First-principles data

1. GaN (space group P6_3mc) doped with 9.2×10²⁰ cm⁻³ of O replacing 2.08% of the N atoms, neutral dopants in a periodic supercell, undoped r2SCAN lattice parameters, without SOC: TASK on r2SCAN geometries (remark: not checked against measurements) calculated band gap of the undoped host 2.979 eV
2. heavily doped SiGe (F-43m) with 3.12% substitution of Si by Tl ([Tl] = 7.3×10²⁰ cm⁻³), non-SOC calculation, ordered alloy host at its undoped r2SCAN lattice constants, periodic neutral impurity array: LAK on r2SCAN geometries (remark: not checked against measurements) shift on doping of the lowest level into which the valence band edge splits -0.650 eV, spectral weight of the lowest level into which the valence band edge splits 18 %, shift on doping of the second-lowest level into which the valence band edge splits 0.245 eV, spectral weight of the second-lowest level into which the valence band edge splits 80 %
3. bare (111)-oriented copper surface, Br atom (in BBr2; bonded to B) of reacted BBr3 (split into BBr2 (on Cu) and Br (on Cu)), 1.14 nm⁻² coverage: r2SCAN ΔSCF on r2SCAN+rVV10 geometries (remark: its lab check passed, but had no case like this; other products may be lower) core-level Br 3d5/2 binding energy (from the Fermi level, calibrated to one measured line) 69.23 eV
4. Pca2_1 HfO2 (010) slab in vacuum (6 cation layers), polar c axis, 1 NH substituting for O per face in a 26 Å² surface cell: r2SCAN+rVV10 (remark: not checked against measurements; sensitive to the arrangement of H) magnitude of the difference between its faces' vacuum levels 0.00 eV, change in ionisation energy from the bare film (from the bulk band edge, mean of both faces) -0.84 eV
5. methyl-terminated amorphous SiO2 with residual OH (2.8 Si-CH3 and 1.4 OH per nm²), a model of SiOCH, H2 adsorbed on a full inhibitor layer of HCOOH (bound by HCOOH + OH* → CHO2* + H2O; 1.4 per nm²), A = 1.45 nm² per cell: r2SCAN+rVV10 (remark: one patch of a glass that a learned potential made; the slab may have a lower form) change in the cell's dipole moment on adsorption (positive if its positive end points outward) 0.00 e Å, zero-point correction to the adsorption energy 0.04 eV, harmonic entropy of adsorption (250 °C, 1 bar) -60 J/(mol K)
6. Cl on O's site in amorphous InGaZnO4 of low density (5.53 g/cm³), at an O site originally bonded to In at 2.14 Å, In at 2.18 Å, In at 2.25 Å, In at 2.26 Å, Fermi level at the conduction band minimum, against ½Cl2 and ½O2: DD-PBE0 (remark: a learned potential made the glass; not checked against measurements; one site in one model) formation energy (charge +1) 1.29 eV
7. N2 on F-precovered Ir(111) (13.6 F/nm²), in-plane cell area 1.03 nm²: RPBE//rev-vdW-DF2 (remark: the same calculation in rev-vdW-DF2 missed its lab check on clean surfaces) adsorption energy (negative if bound) -0.29 eV, change in adsorption energy from the clean surface (positive if weaker) -0.11 eV
8. gaseous CuF(dmap), name: (1-dimethylamino-2-propoxo)fluorocopper: ωB97M-V//ωB97X-D3(BJ) O 2p share of the orbital emptied by vertical ionization 71 %, Cu 3d share of the orbital emptied by vertical ionization 10 %, H 1s share of the orbital emptied by vertical ionization 9 %, C 2p share of the orbital emptied by vertical ionization 5 %, root-mean-square radius of the orbital emptied by vertical ionization 1.4 Å